GaMe3 adsorbed on hydroxylated β-Ga2O3(010), with 5.8 terminal OH and 5.8 bridging OH per nm², molecular adsorbate, areal density 0.73 nm⁻² by ωB97M-V//r²SCAN+rVV10 (remark: not checked against measurements) → adsorbate binding energy Eb (more negative = stronger binding) -1.08 eV
the reaction CH2C(CH2)N* → CH2CN* + CH2* on Ni/Si-terminated NiSi(111) precovered with 13.0 Si per nm², 1.16 nm² cell by rev-vdW-DF2 (remark: the surface itself rearranges) → stretched C–C distance of the dissociating bond in the transition state 2.38 Å, magnitude of the imaginary frequency at the transition state in the rigid-slab approximation 213 1/cm, total net Bader charge of the adsorbed species in the TS geometry -3.17 e, ΔE_ZPE‡ for the forward reaction -0.13 eV
reaction Me-amd* → CH3NC(CH3)NCH2* + H* on Al/Ir-terminated IrAl(110), Me-amd: N,N'-dimethylacetamidinate by rev-vdW-DF2 (remark: this method missed its lab check) → activation energy from the adsorbed reactant 0.67 eV
NO adsorbed on amorphous HfO2 with 6.7 OH per nm², coverage 0.84 per nm², intact by r²SCAN+rVV10 (remark: one small patch, and a learned potential made the glass) → Bader net charge on the adsorbed molecule or its fragments -0.04 e, VL shift upon adsorption -0.04 eV, adsorbate magnetic moment, Hirshfeld spin analysis, magnitude 0.93 Bohr magnetons
clean (001) surface of C54-type TiSi2, tetrakis(dimethylamido)hafnium adsorbed on a full inhibitor layer of trimethoxy(propyl)silane (bound by Si(nPr)(OMe)3 → SiC5H13O2* + CH3O*; 1.3 per nm²), less one molecule per cell,, 10 Pa gas pressure, 1.57 nm² cell by transition-state theory on r²SCAN+rVV10 (remark: not checked against measurements; the slab has a lower form; with estimated vibrations) → common logarithm of the fraction of sites occupied by the intact molecule at equilibrium at 250 °C, disregarding reactions 0.0
O vacancy near the interface of SiO2 on a Si0.5Ge0.5(001) layer strained to the Si lattice, interface 2, depth 2.1 Å into a-SiO2, 2 silicon neighbors by HSE06 (remark: one site in one model; one charge is only metastable; the defect moves or rebonds away from this site; this method missed its lab check) → optical (vertical) defect level for charge +2 → +1, referenced to the valence band edge of Si0.5Ge0.5 0.23 eV, reorganisation energy released in charge state +1 after vertical charge transition from +2 0.93 eV, configuration-coordinate difference ΔQ between the +2 and +1 charge states 3.9 amu^½ Å
antipolar orthorhombic (Pbca) HfO2 with uncompensated vacancies on 3.12% of the O sites, clamped to the polar phase's (001) plane at 0% biaxial strain, in its own lowest orientation, Hf32O62 cell by r2SCAN (remark: not checked against measurements) → relative energy with respect to the ferroelectric Pca2_1 film -15.9 meV per formula unit
2H-aluminum nitride, Ru dopant on an Al site (Ru_Al), total magnetization (μB): 1 for q = +2, 0 for q = +1 by HISS (remark: from an extrapolated curve; such barriers missed their lab check, and real ones can be far lower) → classical barrier for hole capture at charge state +1 (configuration-coordinate diagram) 0.07 eV
gas-phase dissociative ionization e⁻ + InMe2(CF3) → InMe2⁺ + CF3 + 2 e⁻ by r²SCAN-D4//ωB97X-D3(BJ) (remark: not checked against measurements) → thermodynamic threshold (T = 0 K) 8.43 eV
gas-phase dissociative electron attachment e⁻ + P(OMe) → P + OCH3⁻ by ωB97M-V//ωB97X-D3(BJ) (remark: not checked against measurements) → thermodynamic threshold (T = 0 K) 1.85 eV
(0001) surface of β-Si3N4 terminated by NH2 (6.0 nm⁻²) and NH (6.0 nm⁻²), etch step (*N)2(*NH)SiH + H2O(g) → (*N)2(*NH)Si(OH) + H2(g) (H2O replacing H), simulation cell of 1.50 nm² by transition-state theory on HSE06-D3(BJ)//r²SCAN+rVV10 with a CCSD(T) cluster correction (remark: r2SCAN+rVV10 missed its lab check on barriers) → log base 10 of the number of barrier crossings per second per open site from the gas at 25 °C and 1 Torr -27.5, log base 10 of the number of barrier crossings per second per open site from the gas at 250 °C and 1 Torr -14.7, log base 10 of the number of barrier crossings per second per open site from the gas at 600 °C and 1 Torr -7.8, decadic logarithm of the barrier-crossing rate constant in s⁻¹ from the adsorbed state at 25 °C -25.0, decadic logarithm of the barrier-crossing rate constant in s⁻¹ from the adsorbed state at 250 °C -8.7, decadic logarithm of the barrier-crossing rate constant in s⁻¹ from the adsorbed state at 600 °C 0.0
bare W(110) surface, reaction [C4H10O3Si]H* + MoCl5 → [C4H10O3Si]MoCl4* + HCl at a full inhibitor layer of butyltrihydroxysilane (bound by Si(nBu)(OH)3 → SiC4H11O3* + ½ H2; 5.4 per nm²), A = 1.48 nm² per cell by optB88-vdW//r²SCAN+rVV10 (remark: not checked against measurements) → reaction energy to the fully separated products, referenced to the separated reactants 0.68 eV
cassiterite (tin dioxide), Mg dopant on a Sn site (Mg_Sn), q = -2, n_def = 1 × 10²⁰ cm⁻³, no scattering by free carriers by HSE06 (partly with r²SCAN force constants) + T-matrix and Boltzmann transport (remark: the same calculation in r2SCAN missed its lab check on dopants that give free carriers; the defect's scattering is probably a little low) → mean defect-induced phonon scattering rate at 1.5 THz 0.91 ns⁻¹, mean defect-induced phonon scattering rate at 2 THz 2.8 ns⁻¹, mean defect-induced phonon scattering rate at 3 THz 18 ns⁻¹, mean defect-induced phonon scattering rate at 4 THz 51 ns⁻¹, mean defect-induced phonon scattering rate at 6 THz 92 ns⁻¹, mean defect-induced phonon scattering rate at 8 THz 79 ns⁻¹
gaseous MoOS2, name: oxodisulfidomolybdenum by ωB97M-V without VV10//ωB97X-D3(BJ) (remark: not checked against measurements) → mean static electronic polarizability volume α′ 13.0 Å^3
methylated a-SiO2 (SiOCH model) with 2.8 Si-CH3 and 1.4 OH per nm², reaction O-H* + Ru(dmbd)(CO)3 → O-Ru(CO)3(dmbd·H)* (Ru(dmbd)(CO)3 = tricarbonyl(2,3-dimethylbutadiene)ruthenium) at a full inhibitor layer of acetic acid (bound by AcOH + OH* → C2H3O2* + H2O; 0.7 per nm²), A = 1.45 nm² per cell by r²SCAN+rVV10 (remark: an unconfirmed saddle; one patch of a glass that a learned potential made; the slab may have a lower form) → qB(reacting O, TS) from Bader charge analysis -1.56 e, qB(reacting H, TS) from Bader charge analysis 0.20 e, qB(reacting Ru, TS) from Bader charge analysis 0.94 e, qB(reacting C, TS) from Bader charge analysis -0.20 e
am-InGaZnO4, Zn atom (bonded to 4 O at 1.93 to 2.01 Å), pristine, quenched model 2 by LAK on r²SCAN geometries (remark: such values missed their lab check; a learned potential made the glass) → C_Q (e²qQ/h) of ⁶⁷Zn 22.3 MHz
bare Cu(111), bis(cyclopentadienyl)ruthenium adsorbed on a full inhibitor layer of ethanol (bound by EtOH → C2H5O* + ½ H2; 4.7 per nm²), 1.48 nm² cell by r²SCAN+rVV10 (remark: the inhibitors move aside, over an unknown barrier) → d(C_mol···H_inh), shortest 2.58 Å, precursor Ru height relative to the top of the undisturbed layer (highest heavy atom) 2.5 Å, Bader net charge of the adsorbate 0.00 e
hydroxylated monoclinic ZrO2(-111), with 4.5 bridging OH per nm², C atom (in C2H5S; bonded to 3 H and C) of reacted EtSH (split into C2H5S (on Zr) and H (on O)), coverage 0.75 per nm² by PBEsol ΔSCF on r²SCAN+rVV10 geometries (remark: not checked against measurements; other products may be lower) → C 1s ΔBE vs. C bonded to 3 H and C in EtSH gas -1.64 eV
CaInRh (Pnma), r2SCAN-relaxed structure, b < a < c by LAK + Boltzmann transport with a constant mean free path (remark: not checked against measurements) → orbital MR (B ⊥ I, Bλ = 100 T nm, three-axis average) 3.1 %, orbital MR (B ⊥ I, Bλ = 1000 T nm, three-axis average) 56 %, orbital Δρ/ρ (B ∥ I, three-axis average, Bℓ = 100 T nm) 1.7 %, orbital Δρ/ρ (B ∥ I, three-axis average, Bℓ = 1000 T nm) 27 %
BPd2 (Pnnm), structure optimized with r2SCAN, axes chosen so that b > a > c by LAK + Boltzmann transport with a constant mean free path (remark: the same calculation in r2SCAN missed its lab check; so anisotropic that a polycrystal's value can lie far from the mean) → effective carrier density derived from the magnitude of the averaged Hall coefficient at 295 K 7.49 ×10²² cm⁻³, Hall mobility per nm of mean free path at 295 K 0.688 cm²/Vs
diamond cubic silicon, pair made of a Li interstitial and substitutional B (Li_i–B_Si), charge 0, atom: B with 4 Si at 2.09 to 2.13 Å and 1 Li at 2.20 Å, part of the defect by PBEsol ΔSCF on r²SCAN geometries (remark: such values missed their lab check, which had only other elements; one k-point can split like atoms by about 0.3 eV) → B 1s XPS chemical shift vs. B on the Si site (q = -1) 0.61 eV
pair of neutral Ba atoms in vacuum, lowest-lying state found, measured from the free-atom dissociation limit by scalar-relativistic MP2 (remark: not checked against measurements; less sure, as one determinant describes the pair poorly) → interaction potential at an internuclear distance of 1.2 Å 183.1 eV, interaction potential at an internuclear distance of 3 Å 1.515 eV, interaction potential at an internuclear distance of 3.25 Å 1.257 eV
Xe + Pb system (two neutral atoms in free space), lowest-lying state found, measured from the free-atom dissociation limit by scalar-relativistic r²SCAN (remark: not checked against measurements) → interaction potential at an internuclear distance of 0.9 Å 614.4 eV, interaction potential at an internuclear distance of 1 Å 392.9 eV, interaction potential at an internuclear distance of 1.1 Å 255.7 eV
layer of O adatoms on the Si-terminated (10-11) surface of hexagonal MoSi2, in-plane cell area 1.07 nm² by r²SCAN+rVV10//rev-vdW-DF2 (remark: not checked against measurements; the surface itself rearranges) → E_f per adsorbate at 11.2 nm⁻² (average, referenced to O2(g)) -3.86 eV, E_f per adsorbate at 13.1 nm⁻² (average, referenced to O2(g)) -3.85 eV, E_f per adsorbate at 15.0 nm⁻² (average, referenced to O2(g)) -3.80 eV, E_f per adsorbate at 21.6 nm⁻² (average, referenced to O2(g)) -3.74 eV